compound & system & theory & magnetization integrated over the atomic spheres of the Al at 58.77 fs [μB] & magnetization integrated over the atomic spheres of the Al at 75.92 fs [μB] & magnetization integrated over the atomic spheres of the Al at 96.04 fs [μB] \\
\hline
adsorbate-free AlN(10-10) & recoil ejection of Al from the surface, 22.91 eV recoil of an Al lying 0.21 Å below the topmost atom (3 Al-N bonds to the surface) at 50° to the outward normal, random open azimuth, 0.93 nm² supercell, 0 K, one trajectory & r²SCAN molecular dynamics & 0.00 & 0.05 & 0.08 \\